Compound  System  Theory  Remark  IR intensity per cell with the field normal to the surface [km/mol]
α-cristobalite SiO<sub>2</sub>(101) with a single-silanol density of 4.9 nm⁻²  band of the C-C stretch of CH3 bonded to C (mixed with the rock of CH3 bonded to C; one mode per cell) at the reacting site before the step O-Ru(EtCp)* + N2H4 → O-Ru(NHNH2)* + EtCpH (earlier: Ru(EtCp)(dmpd) binds at O-H and loses dmpd as Hdmpd; dmpd = 2,4-dimethylpentadienyl), cell covering 1.6 square nanometres  PBEsol  not checked against measurements; another conformer than in r2SCAN+rVV10  1.0